First-principles data

At the r²SCAN+rVV10 level, P-3m1 Ag2F(01-11) on I-42d AgGaSe2(101) shows a shortest nearest-neighbor distance across the interface of 1.86 Å and a dipole-induced potential shift at the interface of -0.25 eV.
At the r²SCAN+rVV10 level, orthorhombic GeSe (100) covered by antifluorite Rh2P (111) shows a shortest nearest-neighbor distance across the interface of 2.43 Å and a dipole-induced potential shift at the interface of 0.32 eV.